DFT results

## KAgTe (space group No. 129), [100] axis strained uniaxially by +1.5%
PBE results
computed E_gap: 0.8 eV

## Hf2Ti3N5 (space group No. 166)
PW91 results
remark: doubtful
electronic density of states near the Fermi level (within about 0.2 eV): 0.398 states/eV per atom

## MnNbS4 (space group No. 38), biaxial ε∥ = +2.4%, (100) plane
rev-vdW-DF2 results
remark: doubtful
electronic density of states near the Fermi level (within about 0.4 eV): 0.476 states/eV per atom
E_strained − E_unstrained: 9.955 meV/atom

## Y2Mn2O7 (space group Fd-3m), spins alternating (001) planes
PBE+U results
remark: doubtful: it includes the strain energy of another functional's geometry
total energy relative to the ferromagnetically initialized calculation: 27.36 meV per Mn atom

## Hf2Ta3C5 (space group No. 12)
rVV10 results
remark: doubtful: it includes the strain energy of another functional's geometry
formation energy: -0.7 eV per atom

## Cs2ZnS2O6 (space group No. 166)
MACE-MPA-0+D3(BJ) (machine-learned potential) results
bulk modulus: 47 GPa

## CoPtIr2Si4 (space group Pm)
PBEsol results
electronic density of states near the Fermi level (within about 0.2 eV): 0.272 states/eV per atom

## CsErSe4 (space group No. 125), [001] axis strained uniaxially by +0.8%
PBEsol results
remark: not the ground state
avg. transverse strain εT: -0.138 %